Simulation summary

BaPtZn (P63/mmc), Al substituting for Zn, 1 in 12 by r2SCAN meta-GGA => substitutional energy -0.19 eV
Cd2SnGePSb3 (P1) by DFT (PBEsol) => V/N 30.1 Å³ per atom
indium gallium antimonide In3Ga2Sb5 (I-4m2, tetragonal) by DFT (PBEsol) => C44 29.90 GPa, polycrystalline Poisson's ratio ν (Hill average) 0.282, Vickers hardness (empirical model) 3.509 GPa, longitudinal wave speed c_L in a polycrystal 3.683 km/s, transverse acoustic velocity v_T in polycrystalline form 2.029 km/s, Debye characteristic temperature from elastic data 211.7 K
Ca2RhZn3 intermetallic (R-3m, rhombohedral), point defect Rh_Ca[0], supercell of 24 atoms by r2SCAN meta-GGA => mean density of states in a window of roughly ±0.4 eV centred on E_F 0.482 states/eV per atom
BaGa intermetallic (I4/mmm, tetragonal), point defect v_Ba[0] (12-fold site), supercell of 64 atoms by r2SCAN meta-GGA => mean density of states in a window of roughly ±0.4 eV centred on E_F 0.727 states/eV per atom
Co2Pd2PtMn4 (C2/m) by TM => mean density of states in a window of roughly ±0.4 eV centred on E_F 1.057 states/eV per atom, spin polarisation near the Fermi level 22.03 %, largest on-site spin moment 3.442 Bohr magnetons
LuNi intermetallic (Pnma, orthorhombic), (010)-oriented surface, slab thickness = 8.0 Å by DFT (PBEsol) => work function Φ 3.75 eV
SbSe2 (C2/m, monoclinic) by r2SCAN+D3(BJ) => mean interatomic distance between antimony and its 5 nearest neighbouring atoms 2.824 Å
strontium calcium tungsten nitride Sr2CaWN4 (Pmn21, orthorhombic), point defect Ca_W[0], supercell of 32 atoms by HISS => theoretical maximum gap around the Fermi energy 2.095 eV, theoretical electronic gap between occupied and empty levels 2.095 eV, M_tot per cell 4 Bohr magnetons, largest on-site spin moment 0.831 Bohr magnetons
NaLiPbGeCl6 (R3, rhombohedral) by rVV10 (remark: doubtful: it includes the strain energy of another functional's geometry) => Li2PbGeCl6–Na2PbGeCl6 mixing energy (R3 endmembers as reference) 5.737 meV/atom
niobium chromium silicide Nb4CrSi3, (101)-oriented film, approximately 9 Å thick, with Hf on the outermost Nb sites by r2SCAN meta-GGA => work function Φ 3.80 eV
MgCd2SSe2 (010) surface (Immm, orthorhombic), slab thickness = 11.0 Å by HSE06 hybrid DFT => surface energy 0.27 J/m^2
HfScZnAl3 intermetallic (R3m, rhombohedral) by r2SCAN meta-GGA => V/N 17.1 Å³ per atom
Pd3Bi intermetallic (Pmma, orthorhombic), (100)-oriented surface, slab thickness = 21.1 Å by HSE06 hybrid DFT => mean density of states in a window of roughly ±0.2 eV centred on E_F 0.358 states/eV per atom
Mn2PtNi3 intermetallic (P2/m, monoclinic) by DFT (PBEsol) (remark: doubtful: it relaxed to a cell whose proportions differ from the given one's by over 8%) => V/N 12.0 Å³ per atom
SrRhGa6 intermetallic (P4/mmm, tetragonal), point defect v_Rh[0], 32-atom cell, chemical potentials of the pure elements by r2SCAN meta-GGA => formation energy E_f 2.34 eV
CaCuAl (I4/mmm), (100) surface, 6.5 Å film by optB88-vdW (remark: doubtful) => work function Φ 3.46 eV
NbMn intermetallic (Pm-3m, cubic) by PBEsol+SOC => mean density of states in a window of roughly ±0.4 eV centred on E_F 0.522 states/eV per atom
TiPo (P63/mmc, hexagonal), point defect Zr_Ti, 1-in-18 replacement by DFT (PBEsol) => mean density of states in a window of roughly ±0.4 eV centred on E_F 0.897 states/eV per atom
barium zirconium palladium oxide Ba2ZrPdO6 (Fm-3m, cubic), point defect v_O[0], 40-atom cell, chemical potentials of the pure elements by SevenNet-l3i5 (machine-learned potential) => formation energy E_f 2.24 eV
Mn2Fe5Co (I4mm), (100) surface, 7.9 Å film by HSE06 hybrid DFT => mean density of states in a window of roughly ±0.2 eV centred on E_F 0.297 states/eV per atom, spin polarisation near the Fermi level -30.52 %, largest on-site spin moment 3.870 Bohr magnetons
Ba3Sr3BiSb2Cl3 (Cm, monoclinic) by HISS => theoretical electronic band gap 1.77 eV
Hf4GaAsN2 (P-6m2, hexagonal) by MVS => mean density of states in a window of roughly ±0.2 eV centred on E_F 0.290 states/eV per atom
niobium selenide Nb5Se4 (I4/m, tetragonal), point defect Y_Nb (7-fold site), 1-in-15 replacement by optB88-vdW => mean density of states in a window of roughly ±0.4 eV centred on E_F 0.542 states/eV per atom